Simulation summary

Compound & Case & Theory & DOS within ~0.4 eV of EF [states/eV per atom] \\
\hline
NaCl-type ZrP & point defect V_P (q = 0), supercell of 32 atoms & r²SCAN & 0.469 \\